Computed values

β-InSe, aluminum on the indium site (Al_In), 1 in every 16 substituted by rVV10 -> energy of substitution -0.48 eV
LaScAgGa, (110) film, about 13 Å thick by r2SCAN -> DOS within ~0.2 eV of EF 0.765 states/eV per atom
tetragonal TaVMn₂Ir₂Al₂ (P4̄m2), neutral antisite aluminum on the manganese sublattice (Al_Mn), 32 atoms/cell by HSE06 -> DOS within ~0.4 eV of EF 0.287 states/eV per atom
MoCr, slab cut parallel to the (010) plane, thickness ≈ 11 Å, indexed as {110} in the underlying cubic cell, V substituted for the outermost Cr by LDA (VWN) -> DOS within ~0.2 eV of EF 0.888 states/eV per atom
tetragonal MoPt₉In₂ (P4/mmm), copper on the platinum site (Cu_Pt) (site 3 of 4), 1 in every 18 substituted by r2SCAN -> energy of substitution 0.28 eV
Nb4W3 (Cm), (010) surface, 4.8 Å film by HSE06 -> calculated bandgap energy 0.00 eV
trigonal InGa₃P₃Sb (112̄0) surface (P3m1), slab thickness = 4.0 Å by mBEEF -> calculated smallest valence-to-conduction band gap at the same k-point 2.113 eV
Sr4Sb2O (I4mm) by PBEsol (remark: doubtful) -> average high-frequency dielectric constant 9.643, direction-averaged n(0) 3.105